Simulation summary

Q: What does AM05+SOC give for Li₃CoO₄ (lithium cobalt oxide) [Cmmm] (remark: not the ground state)?
A: The largest spin moment on one atom is 1.121 μB and the largest orbital moment on one atom, in size is 0.028 μB.

Q: What does DFT-r2SCAN give for the Mg-Sc-Pt compound MgScPt [Cmcm] (under biaxial strain of -1.5% in the (001) plane)?
A: The density of states within about 0.2 eV of the Fermi level is 0.580 states/eV per atom, the energy relative to the unstrained cell is 4.966 meV/atom and the mean in-plane stress, positive in tension is -2.848 GPa.